First-principles data

Calculations on a near-interfacial C DB (three back bonds to Si) with added Br in a stack of SiO2 on {0001}-oriented 4H-SiC (interface 2 (SiO2 on the carbon face, (000-1), of 4H-SiC), 0.9 Å into the 4H-SiC) with HISS (remark: one site in one model; the site was built around H, so may be tight; a lower structure may be missing; its depth differs with its charge; not checked against measurements) yield an energy change on passivation with the atomic chemical potential set by Br2 molecules and the Fermi level at the center of the 4H-SiC bandgap (negative if energy is released) of -0.33 eV and a passivation reaction energy (negative if exothermic) from HBr, releasing 1/2 H2, Fermi level at mid-gap of 4H-SiC of 0.23 eV.